Formula  Symmetry  System  Method  γ$_{surf}$ [J/m^2]
(11$\bar{2}$0) rhombohedral CaMgSeS surface  R3m  -  r2SCAN+rVV10  1.00
SrLaAlGeO6  P4/nmm  (210) surface  r²SCAN  1.53
ScTa4Ge3  I4/mcm  (110) surface  r²SCAN  1.92
(010) orthorhombic Ba$_{3}$AuO$_{4}$ surface  Cmmm  -  r2SCAN+rVV10  0.68
(012) orthorhombic ScNi$_{3}$ surface  Pmc2$_{1}$  -  r²SCAN  2.00
(210) tetragonal Zr$_{2}$N surface  P4$_{2}$/mnm  -  r²SCAN  2.03
orthorhombic V$_{2}$O$_{4}$(SeO$_{3}$)  P2$_{1}$2$_{1}$2$_{1}$  (100) facet  r²SCAN  0.19
(10$\bar{1}$0) hexagonal Ba$_{6}$IrGa$_{2}$ surface  P$\bar{6}$2m  -  r²SCAN  0.36